Computed values

Crystal; Symmetry; Functional; Remark; Result
Nb4N3; R-3m, rhombohedral; SOGGA; -; density of states within about 0.2 eV of the Fermi level 0.445 states/eV per atom
Pt2HfS2Se4; P3m1, trigonal; HSE06+D3(BJ); doubtful: it includes the strain energy of another functional's geometry; formation energy -0.86 eV per atom